First-principles data

Task: estimate the r2SCAN+U+rVV10 shifted to the HSE06 gap result for MnCuTlCl6 (C2, no. 5).
Answer: static refractive index n(0) 2.24, high-frequency relative permittivity 5.03, n at 589 nm 1.94, birefringence in the long-wavelength limit 0.394, birefringence Δn at 589 nm 0.553 and photon energy at which the direct absorption coefficient reaches 1 μm⁻¹ 1.36 eV

Q: What does r2SCAN shifted to the HSE06 gap give for LiGe2N3 (Cmc21, no. 36)?
A: The refractive index at 589 nm for light polarized along a is 2.18, the refractive index along the b axis at 589 nm is 2.15 and the RI at 589 nm (along c) is 2.18.